1. TaSb3O8 (Pc): r2SCAN (remark: without LO-TO splitting) top zone-centre optical mode 880 cm⁻¹
2. V2Ni2BaO8 (R-3): PBEsol+U (remark: without LO-TO splitting) top zone-centre optical mode 933 cm⁻¹
3. ZrHfO4 (P-4m2): r2SCAN (remark: without LO-TO splitting) top zone-centre optical mode 660 cm⁻¹
4. weberite-type NbGd3O7 (Cmcm): r2SCAN (remark: has imaginary modes; without LO-TO splitting) top zone-centre optical mode 878 cm⁻¹
5. RuNb2B2 (P4/mnc): r2SCAN (remark: without LO-TO splitting) top zone-centre optical mode 620 cm⁻¹
6. ClO2GeF5 (C2221): r2SCAN+rVV10 (remark: has imaginary modes; without LO-TO splitting) top zone-centre optical mode 1367 cm⁻¹
7. Zr3InF15 (R-3c): r2SCAN (remark: without LO-TO splitting) top zone-centre optical mode 635 cm⁻¹
8. Hf3Sr2O8 (C2/m): r2SCAN (remark: without LO-TO splitting) top zone-centre optical mode 662 cm⁻¹
9. MoO2Cl2·H2O (Pmn21): r2SCAN+rVV10 (remark: without LO-TO splitting) top zone-centre optical mode 3715 cm⁻¹
10. Er3NdS6 (P21/m): r2SCAN (remark: without LO-TO splitting) top zone-centre optical mode 348 cm⁻¹
11. HfPtMnO6 (P42nm): r2SCAN+U (remark: without LO-TO splitting) top zone-centre optical mode 790 cm⁻¹
12. MoSc2Ba3O9 (P-3m1): r2SCAN (remark: without LO-TO splitting) top zone-centre optical mode 781 cm⁻¹